DFT results

Yb2SnGe2 [P4/mbm, no. 127] was studied in r²SCAN, where its mean interband ε2 from 800 to 2500 nm equals 41.